First-principles data

La5ScP6 in C2/m | PET-OMAD-S (machine-learned potential) | frequency of the lowest Γ-point optical mode (negative values denote imaginary frequencies): 76.50 1/cm